Calculated properties

We ran HSE06 (partly with r²SCAN force constants) + T-matrix and Boltzmann transport on a Cu_C center in 4H-CSi (1×10²⁰ cm⁻³ neutral defects on carbon k sites in 4H, 3 unpaired spins each, averaged over crystal directions) (remark: the same calculation in r2SCAN missed its lab check; leaves out scattering by the defect's spin or reorientation; from a small supercell, whose images affect the defect strongly) and found that its reduction of the lattice thermal conductivity at 300 K is 63 % and its added thermal resistivity at 300 K is 3.6 m K/kW.
We ran r²SCAN+rVV10 on MoCl5 adsorbed on a full inhibitor layer of 1,2-ethanedithiol (bound by ethanedithiol + NH2* → C2H5S2* + NH3; 3.4 per nm²) on amorphous Si3N4 with 4.3 NH2 and 4.3 NH per nm² (1.16 nm² cell) (remark: one patch of a glass that a learned potential made; the reference layer relaxed to a lower form; the slab has a lower form) and found that its shortest distance from the molecule's Mo to an inhibitor's S is 2.67 Å, its height of the precursor's Mo above the undisturbed layer's top heavy atom is 1.9 Å and its net Bader charge of the adsorbed molecule is -0.20 e.